First-principles data

ordered In0.2Al0.8As0.2Sb0.8 (space group R3m, no. 160); PBEsol; volume: 29 Å³ per atom
AgZnPS3O (space group P1, no. 1); r2SCAN; volume: 20 Å³ per atom
Sm2CN2O2 (space group P-3m1, no. 164); MACE-MPA-0 (machine-learned potential); volume: 15 Å³ per atom
Au2SiTe4 (space group I-42m, no. 121); PBEsol; volume: 29 Å³ per atom
Ru4Bi7Pb (space group Cm, no. 8); HISS; volume: 23 Å³ per atom
Hf2PSeS (space group P1, no. 1); r²SCAN+D3(BJ); volume: 21 Å³ per atom
Ti3Pt3Ge2Si (space group P-62m, no. 189); PET-OMat-S (machine-learned potential); volume: 16 Å³ per atom
LiLuSTe (space group P3m1, no. 156); PBEsol; volume: 25 Å³ per atom
Ru3Co3Rh2 (space group Pmm2, no. 25); MACE-MPA-0 (machine-learned potential); volume: 13 Å³ per atom
Sc5InSb2Te4 (space group P1, no. 1); PBEsol; volume: 26 Å³ per atom
Co2Ni3Al5 (space group C2/m, no. 12); PBEsol; volume: 12 Å³ per atom
Ba2PbBr3I3 (space group P-62m); PBEsol; volume: 34 Å³ per atom
ordered AgCl0.5I0.25Br0.25 (space group I-4, no. 82); PBEsol+D3(BJ) (remark: doubtful: it relaxed to a cell whose proportions differ from the given one's by over 8%); volume: 28 Å³ per atom
ordered Sr0.5Ca1.5Si0.25Ge0.75 (space group Pm, no. 6); r2SCAN; volume: 29 Å³ per atom
ordered CdS0.6Se0.2Te0.2 (space group Imm2, no. 44); PBEsol; volume: 27 Å³ per atom
Zr4InBi (space group Cmmm); r2SCAN; volume: 23 Å³ per atom